Crystal  Symmetry  System  Theory  Mean isomer shift against CaSnO3 or SnO2 [mm/s]
Cs4Sn3Br10  #139  Sn-119 Mossbauer data  r2SCAN+rVV10  4.03
Sr2Ag3Sn5  Ibam  119Sn Mössbauer spectrum  DFT (r2SCAN)  2.14
Ba2Ag5Sn3  #72  Sn-119 Mossbauer data  DFT (r2SCAN)  1.99
La5Sn3O  #140  Sn-119 Mossbauer data  DFT (r2SCAN)  1.88